Computed values

With ωB97X-D3(BJ), we obtain for gaseous Hf(OMe)4(NMe3)⁺ (doublet, in loosely held pieces, cation of: tetramethoxo(trimethylamine)hafnium) a shortest Hf-O distance of 1.905 Å and a Hf-N distance of 3.664 Å.